DFT results

ordered LaMg$_{3.5}$Cd$_{0.5}$ (space group C222, #21) by DFT-PBEsol → mean distance from Mg to its 5 nearest neighbours 2.960 Å